Ge4Se3S [#31]
functional: a search for surface states (r2SCAN)
remark: may differ on a face or cut of like energy; the crystal distorts in a learned potential
calculated energy depth to which empty surface states extend into the bandgap: 0.00 eV
calculated energy by which filled surface states extend into the bandgap: 0.00 eV
calculated energy range of the band gap covered by surface states: 0.00 eV

CaBePF [#129]
functional: a search for surface states (r2SCAN)
calculated energy depth to which empty surface states extend into the bandgap: 0.00 eV
calculated energy by which filled surface states extend into the bandgap: 0.09 eV
calculated energy range of the band gap covered by surface states: 0.09 eV

Ag2HgGeSe3S [Cm]
functional: a search for surface states (r2SCAN+rVV10)
remark: a learned potential puts a cut that couldn't be used 0.07 J/m² lower; a narrow gap among heavy atoms, without spin-orbit coupling
calculated energy depth to which empty surface states extend into the bandgap: 0.00 eV
calculated energy by which filled surface states extend into the bandgap: 0.00 eV
calculated energy range of the band gap covered by surface states: 0.00 eV